Crystal	Space group	Case	Method	Result
rhombohedral GST124	R3̄m	neutral antimony monovacancy, relative to the pure elements, supercell of 28 atoms	r2SCAN	formation enthalpy 0.37 eV
stannite-type Cu₂HgSnTe₄	-	substitutional indium impurity at the copper site, 1 of 8 replaced	HSE06	calculated HOMO-LUMO gap 0.000 eV